Simulation summary

amorphous B0.7Si0.16Al0.14O1.58 | r2SCAN+rVV10 (remark: a learned potential made the glass; the cells have voids) | ε_∞ 2.19 | ε_static 3.91
amorphous silicon-nitrogen-hydrogen (32 at.% Si, 18 at.% N and 50 at.% H, 1.859 g/cm3) | r2SCAN+rVV10 (remark: a learned potential made the glass) | ε_∞ 3.94 | ε_static 5.92